Calculated properties

4H-SiC, Ga_Si-Mg_Si pair, 4H polytype, q = -1, S = 1, h and k sites of the Si sublattice, near-C1 symmetry; HSE06 (remark: the ground state is unsure); spin population summed over all C atoms 1.83 electrons; spin population summed over all Ga atoms 0.00 electrons; spin population summed over all Mg atoms 0.11 electrons; spin population summed over all Si atoms 0.06 electrons
diamond (C), Mg_C-Hᵢ pair, net charge +1, S = 1 spin state, roughly trigonal (C_3v); HSE06; spin population summed over all C atoms 1.86 electrons; spin population summed over all H atoms 0.04 electrons; spin population summed over all Mg atoms 0.10 electrons